First-principles data

We ran r²SCAN+rVV10 on RhPd (P4/mmm, tetragonal) (1 + 1 superlattice) and found that its ρλ product along [001] is 3.867 10⁻¹⁶ Ω m².
We ran PW91 on AuAg (P4/mmm, tetragonal) (1 + 1 superlattice) and found that its ρλ product along [001] is 10.36 10⁻¹⁶ Ω m².